With LDA, we obtain for the neutral Sn vacancy (VSn) (7-fold site) in cubic Co3Sn7 in Im-3m, #229 (40-atom supercell) a density of states within about 0.4 eV of the Fermi energy of 0.481 states/eV per atom.
With LDA, we obtain for a Si-on-C substitution (SiC) (site 1 of 2) in Nb4AlC3 MAX phase (4.17% Si-doped) a density of states within about 0.4 eV of the Fermi energy of 0.315 states/eV per atom.